Calculated properties

When a surface Zr atom (bonded to 6 O, and to Cl of the adsorbate; 1.5 Å below the adsorbate-free surface's top heavy atom) beside reacted SOCl2 (split into OS (on O and Zr), HCl (with H from the slab, on Zr) and Cl (on Zr)) on hydroxylated monoclinic ZrO2 (-111) facet with 4.5 μ-OH groups per nm² (θ = 0.75 nm⁻²) is calculated with HSE06 ΔSCF on r2SCAN+rVV10 geometries (remark: its lab check passed, but had no case like this; other products may be lower; less sure for a transition metal in a compound), the Zr 3d5/2 BE shift from the substrate signal is 0.16 eV.

We ran TASK on r2SCAN geometries on MgZnO2 (Pmc21) with 12.5% of the Mg sites occupied by Hf (2.6×10²¹ cm⁻³) (ordered (non-random) alloy, ordered array of neutral dopants, undoped-host r2SCAN cell, site point group Cs, SOC off) (remark: not checked against measurements; the host is distorted throughout the cell; the conduction band edge is ill-defined) and found that its dopant-induced shift of the lowest CBM sublevel is -1.125 eV, its spectral weight (split conduction band edge, lowest level) is 63 %, its energy of the second-lowest split conduction-band-edge level in the doped crystal relative to the undoped edge is 1.110 eV and its CB-edge spectral weight in the 2nd-lowest split level is 31 %.

When H interstitial in an amorphous In-Ge mixed oxide (In:Ge = 5:1 by moles of metal) (site-averaged value) is calculated with HSE06 (relaxed in HSE06) + transition-state theory with r2SCAN prefactors (remark: a learned potential made the glass; not checked against measurements), the log10 of the intersite proton jump rate in Hz at 100 °C, lowest-barrier hop between O sites, charge state +1 is 5.8 and the log10 of the intersite proton jump rate in Hz at 250 °C, lowest-barrier hop between O sites, charge state +1 is 7.7.

When an O atom (bonded to 2 Ga and 2 Zn; 3.76 Å from the defect) at interstitial H (charge +1; as a hydroxyl; nearest metals Ga at 2.4 Å, Zn at 2.5 Å, Zn at 2.6 Å, Zn at 2.8 Å and Ga at 2.9 Å) in amorphous gallium-zinc oxide (1:2 Ga:Zn) is calculated with DFT (r2SCAN) (remark: not checked against measurements; a learned potential made the glass; includes a lasting rearrangement of the glass; without the cell's charged background, about 0.2 eV higher per unit of positive charge; with the core hole its sign may differ), the initial-state chemical shift of the O 1s binding energy from its mean in the defect-free film is 0.23 eV and the initial-state ΔBE(O 1s) vs. the same atom without the defect is 0.03 eV.

When the reaction Rh(C2H4)2(Cp)* + H* → Rh(C2H4)2* + CpH* on Rh(100) is calculated with harmonic transition-state theory on optB88-vdW//rev-vdW-DF2 (remark: the same calculation in rev-vdW-DF2 missed its lab check on barriers; the path may rise further; the barrier may be far too high, as the path may not begin at the reactant's lowest pose; only an estimate, as no saddle converged), the log10 of the reverse rate constant in s⁻¹ at 300 °C, per site at unit coverages is -0.4.

We ran DD-PBE0 on HSE06 geometries on F on O's site next to Sc on Hf's site in HfZrO4 (space group Pc) (polar orthorhombic phase, Hf and Zr in alternate (001) planes, charge +1, spin 1/2, on the O site with 2 Hf and 1 Zr at a mean 2.11 Å, about C1 symmetry, nucleus: Sc with 6 O at 2.07 to 2.25 Å and 1 F at 2.15 Å, part of the defect, 2.25 Å from the atom with the most spin) (remark: transition-metal guests' couplings missed their lab check; a lower, rearranged state exists) and found that its ⁴⁵Sc isotropic hfc constant is -8.78 MHz and its (A_∥ − a_iso)/2 for the ⁴⁵Sc nucleus is 0.91 MHz.

We ran r2SCAN on HSE06 geometries on the S_O–N_O center in monoclinic HfO2 (charge 0, spin 1/2, on the O site with 4 Hf at a mean 2.20 Å and the O site with 3 Hf at a mean 2.08 Å, about C1 symmetry, nucleus: O with 3 Hf at 2.02 to 2.23 Å, 4.86 Å from the atom with the most spin) (remark: this charge is never the stable one; in a test radical the isotropic part was over 25% off the all-electron value) and found that its Fermi contact hyperfine coupling a_iso of ¹⁷O is -7.64 MHz and its ¹⁷O dipolar hyperfine coupling T (A∥ = a_iso + 2T) is -4.90 MHz.

We ran LAK ΔSCF on r2SCAN geometries on an O atom (neighbours Ga at 1.90 Å (which has 4 O), Ga at 2.00 Å (3 O), Ga at 2.02 Å (3 O), In at 2.31 Å (6 O); 2.87 Å from the defect) at an O vacancy holding one H (charge -1; as H on metal; the missing O was bonded to 3 Ga; nearest metals Ga at 2.0 Å, Ga at 2.2 Å, Ga at 2.2 Å, Ga at 3.4 Å and In at 3.5 Å) in amorphous indium-gallium oxide (1:5 In:Ga) (remark: not checked against measurements; a learned potential made the glass; it may ionize in a larger cell; metals trap two of the electrons, and in HSE06 such forms are almost never as stable as charge +1; without the cell's charged background, about 0.2 eV higher per unit of positive charge) and found that its O 1s binding energy relative to the average for oxygen in the defect-free film is 0.15 eV.